{"compound": "TaTe₄W", "space_group": "P-6m2", "method": "LDA+SOC", "average DOS within approximately ±0.2 eV of the Fermi level [states/eV per atom]": 0.515}
{"compound": "MoTaW₆", "space_group": "P2/m", "system": "+1% equibiaxial strain in (001)", "method": "WC", "average DOS within approximately ±0.2 eV of the Fermi level [states/eV per atom]": 0.428}